Simulation summary

compound	system	method	remark	result
single gold adatom on silver (111) subjected to 3% in-plane biaxial compression	-	r2SCAN+rVV10	-	nearest-neighbour distance to Ag at the preferred adsorption site 2.70 angstrom; perpendicular height over the clean surface's highest atom, in the most favorable site 2.12 angstrom; Bader charge in the ground-state adsorption site -0.30 e; Hirshfeld spin moment (absolute value) of the adsorbed atom at its global-minimum adsorption site 0.00 Bohr magnetons; hcp versus fcc hollow energy difference, hcp minus fcc 0.005 eV
silicon	substitutional sulfur impurity next to a substitutional indium impurity (S<sub>Si</sub>–In<sub>Si</sub>), charge 0, spin 1/2, about C3v symmetry, nucleus: Si with 3 Si at 2.34 to 2.35 Å and 1 S at 2.39 Å, with the most spin, mean of 3 alike	r2SCAN on HSE06 geometries	probably depends on the cell's size; the isotropic part lacks core polarization	isotropic part of the ²⁹Si hyperfine tensor -46.9 MHz; ²⁹Si anisotropic hyperfine parameter b (with A∥ = a + 2b) -12.4 MHz
magnesium oxide	aluminum interstitial defect (Al<sub>i</sub>), defect charge +1, concentration 1e20 cm⁻³, carrier-phonon scattering not included	PBEsol (partly with r2SCAN force constants) + T-matrix and Boltzmann transport	the same calculation in r2SCAN missed its lab check on dopants that give free carriers; the defect's scattering is probably a little low	average inverse relaxation time for phonon-defect scattering at 2 THz (force-constant change ΔK only) 12 ns⁻¹; average inverse relaxation time for phonon-defect scattering at 3 THz (force-constant change ΔK only) 97 ns⁻¹; average inverse relaxation time for phonon-defect scattering at 4 THz (force-constant change ΔK only) 350 ns⁻¹; average inverse relaxation time for phonon-defect scattering at 6 THz (force-constant change ΔK only) 300 ns⁻¹; average inverse relaxation time for phonon-defect scattering at 8 THz (force-constant change ΔK only) 280 ns⁻¹; average inverse relaxation time for phonon-defect scattering at 12 THz (force-constant change ΔK only) 330 ns⁻¹
lanthanum-doped tetragonal HfO<sub>2</sub> (P42/nmc) with a dopant cation fraction of 12.5%, compensating oxygen vacancies at a site fraction of 3.12% and the dopants filling neighboring cation planes one by one along the polar phase's c direction	Hf<sub>28</sub>La<sub>4</sub>O<sub>62</sub> cell at its equilibrium lattice parameters	r2SCAN+rVV10	the tetragonal cell is distorted, and is tetragonal only on average; the atoms moved further after the cell was relaxed, which leaves some stress	crystal density 9.915 g/cc